DFT results

Task: estimate the MACE-MPA-0+D3(BJ) (machine-learned potential) result for LaPtSbO6 (P312, no. 149).
Answer: shear modulus (Hill average) 46.22 GPa, Young's modulus (Hill average) 124.3 GPa, elastic constant C11 216.4 GPa, elastic constant C12 119.4 GPa, elastic constant C13 100.0 GPa and elastic constant C33 157.2 GPa

Q: What does GGA-PBEsol give for the mercury gallium selenide HgGa2Se2 (C2/m, no. 12)?
A: The shear modulus (Hill average) is 11.08 GPa, the Young's modulus (Hill average) is 28.29 GPa, the Poisson's ratio (Hill average) is 0.276, the longitudinal speed of sound in a polycrystal is 2.388 km/s, the transverse speed of sound in a polycrystal is 1.327 km/s and the elastic Debye temperature is 148.0 K.

Task: estimate the EAM (force field) result for ordered TaW0.5Mo0.5 (P4mm, no. 99).
Answer: shear modulus (Hill average) 95.90 GPa, Young's modulus (Hill average) 252.9 GPa, elastic constant C11 333.1 GPa, elastic constant C12 179.1 GPa, elastic constant C13 179.9 GPa and elastic constant C33 345.8 GPa

Task: estimate the PET-MAD-S 1.6 (machine-learned potential) result for La2Ru4Al3InB2 (I4mm, no. 107).
Answer: shear modulus (Hill average) 74.93 GPa, Young's modulus (Hill average) 185.4 GPa, highest zone-centre vibration of the computed cell 592.3 cm⁻¹, energy of mixing from LaRu2Al2B and LaRu2In2B in the P4/mmm structure -7.994 meV/atom, Poisson's ratio (Hill average) 0.237 and longitudinal speed of sound in a polycrystal 5.474 km/s

Task: estimate the MACE-MPA-0 (machine-learned potential) result for Ba3Ta4O12 (Im-3m).
Answer: shear modulus (Hill average) 95.83 GPa, Young's modulus (Hill average) 242.9 GPa, elastic constant C11 329.8 GPa, elastic constant C12 95.88 GPa, elastic constant C44 83.85 GPa and Poisson's ratio (Hill average) 0.267

Task: estimate the MACE-MPA-0 (machine-learned potential) result for intermetallic Cr3FeCo8 (Cm, no. 8).
Answer: shear modulus (Hill average) 107.1 GPa, Young's modulus (Hill average) 276.5 GPa, highest zone-centre vibration of the computed cell 252.6 cm⁻¹, energy of mixing from CrCo2 and FeCo2 in the Cmcm structure 10.53 meV/atom, Poisson's ratio (Hill average) 0.290 and longitudinal speed of sound in a polycrystal 6.426 km/s

Task: estimate the PET-OMat-S (machine-learned potential) result for CuAl2AsSe2 (F222, no. 22).
Answer: shear modulus (Hill average) 31.83 GPa, Young's modulus (Hill average) 82.11 GPa, Poisson's ratio (Hill average) 0.290, longitudinal speed of sound in a polycrystal 5.008 km/s, transverse speed of sound in a polycrystal 2.725 km/s and elastic Debye temperature 320.0 K

Q: What does PET-OMat-S (machine-learned potential) give for the cobalt silver palladium antimonide Co3AgPd2Sb6 (R-3, no. 148)?
A: The shear modulus (Hill average) is 37.52 GPa, the Young's modulus (Hill average) is 99.69 GPa, the highest zone-centre vibration of the computed cell is 220.8 cm⁻¹, the energy of mixing from CoPdSb2 and CoAgSb2 in the P-3m1 structure is 8.226 meV/atom, the Poisson's ratio (Hill average) is 0.329 and the longitudinal speed of sound in a polycrystal is 4.092 km/s.

Task: estimate the rigid-ion Morse (force field) result for the calcium magnesium oxide Ca2MgO3 (P-3m1, no. 164).
Answer: shear modulus (Hill average) 63.54 GPa, Young's modulus (Hill average) 164.0 GPa, elastic constant C11 193.5 GPa, elastic constant C12 96.61 GPa, elastic constant C13 93.13 GPa and elastic constant C33 223.0 GPa

Q: What does SevenNet-0+D3(BJ) (machine-learned potential) give for K2Cd2F2BrCl3 (Pm)?
A: The shear modulus (Hill average) is 3.35 GPa, the Young's modulus (Hill average) is 9.45 GPa, the highest zone-centre vibration of the computed cell is 356.9 cm⁻¹, the Poisson's ratio (Hill average) is 0.412, the longitudinal speed of sound in a polycrystal is 2.615 km/s and the transverse speed of sound in a polycrystal is 1.012 km/s.

Q: What does PET-OMat-S (machine-learned potential) give for La2CoPtO6 (P21/c)?
A: The shear modulus (Hill average) is 47.83 GPa, the Young's modulus (Hill average) is 129.8 GPa, the Poisson's ratio (Hill average) is 0.357, the longitudinal speed of sound in a polycrystal is 5.158 km/s, the transverse speed of sound in a polycrystal is 2.432 km/s and the elastic Debye temperature is 347.5 K.

Q: What does PET-OMat-S (machine-learned potential) give for intermetallic K3NaAu2Bi2 (Pm, no. 6)?
A: The shear modulus (Hill average) is 6.90 GPa, the Young's modulus (Hill average) is 18.16 GPa and the Poisson's ratio (Hill average) is 0.317.